First-principles data

Ba₃Nb₂O₈(011̄2) [R3̄m]/lead zirconate (100) [Pbam] by r2SCAN+rVV10 => work of separation 1.05 J/m², d_min (film–substrate) 2.07 Å, dipole potential step across the interface 0.368 eV
P6/mmm NdGa2(0001) on R-3m Bi2Te2S(0001) by r2SCAN+rVV10 (remark: this method failed a lab check: work of separation) => work of separation 1.92 J/m²
P4/mmm Sr2Nb5O9(001) on Pmmn TaNi3(001) by r2SCAN+rVV10 => work of separation 2.18 J/m², d_min (film–substrate) 2.08 Å, work function of Sr₂Nb₅O₉ minus that of TaNi₃ -2.07 eV
copper(111) on a lithium tantalate (101̄0) substrate by r2SCAN+rVV10 (remark: this method failed a lab check: a work of adhesion's change between two substrates) => work of separation 1.01 J/m², adhesion energy W_ad (capped at twice the metal's surface energy) 1.01 J/m², contact angle 117 °
germanium dioxide (110) [P4₂/mnm]/YCuS₂(100) [Pnma] by r2SCAN+rVV10 => work of separation 1.56 J/m², d_min (film–substrate) 2.25 Å, dipole potential step across the interface 0.640 eV
magnesium germanium nitride (010) [Pna2₁]/distrontium germanide (001) [Pnma] by r2SCAN+rVV10 => work of separation 1.43 J/m², d_min (film–substrate) 1.93 Å, dipole potential step across the interface 1.57 eV
zinc telluride (110) [F4̄3m]/Si₂CN₄(100) [Aea2] by r2SCAN+rVV10 => work of separation 0.485 J/m², d_min (film–substrate) 1.94 Å, dipole potential step across the interface -1.14 eV
Fm-3m Cu(110) on I-42d AgInSe2(110) by r2SCAN+rVV10 (remark: this method failed a lab check: work of separation) => work of separation 1.59 J/m²
Im-3m Fe(100) on Amm2 KNbO3(100), fit 2 by r2SCAN+rVV10 (remark: this method failed a lab check: work of separation) => work of separation 0.682 J/m²
Immm CsS(101) on Fd-3m Si(100), fit 2 by r2SCAN+rVV10 => work of separation 1.44 J/m², d_min (film–substrate) 2.10 Å, dipole potential step across the interface -3.03 eV
barium(110) on a WC-terminated ditungsten carbide (110) substrate by r2SCAN+rVV10 => work of separation 2.43 J/m², adhesion energy W_ad (capped at twice the metal's surface energy) 0.798 J/m², contact angle 0 °, interfacial separation 1.88 Å
P-3m1 ZrSe2(0001) on C2/c BiVO4(110) by r2SCAN+rVV10 => work of separation 0.286 J/m², d_min (film–substrate) 3.18 Å, dipole potential step across the interface -0.00312 eV
Fm-3m Pt(100) on Fm-3m LaSb(100), fit 2 by r2SCAN+rVV10 => work of separation 3.06 J/m², d_min (film–substrate) 2.61 Å, work function of Pt minus that of LaSb 1.85 eV
Pb(111) on Mg-ended KMgF3(001) (cubic perovskite structure) by r2SCAN+rVV10 (remark: this method failed a lab check: a work of adhesion's change between two substrates) => work of separation 0.320 J/m², adhesion energy W_ad (capped at twice the metal's surface energy) 0.323 J/m², contact angle 108 °
molybdenum diphosphide (021) [Cmc2₁]/Cr₅B₃(112) [I4/mcm], coincidence cell 2 by r2SCAN+rVV10 => work of separation 4.41 J/m², d_min (film–substrate) 2.17 Å, work function of MoP₂ minus that of Cr₅B₃ -0.234 eV
ruthenium aluminide (100) [Pm3̄m]/copper(111) [Fm3̄m], coincidence cell 2 by r2SCAN+rVV10 => work of separation 4.01 J/m², d_min (film–substrate) 2.49 Å, work function of RuAl minus that of Cu -0.614 eV